Simulation summary

According to an optimally tuned hybrid with spin-orbit coupling, Cs5Ta2Nb3O10F10 (Cm) has a computed band gap of 5.48 eV.
According to HSE, Mn2AlHf2N5 (R3m) has a computed band gap of 2.37 eV.
According to HSE, Ba3Al6Si2O16 (C2) has a computed band gap of 5.96 eV.
At the vdW-DF-cx level, ScBr2F (Immm) shows a computed band gap of 2.59 eV.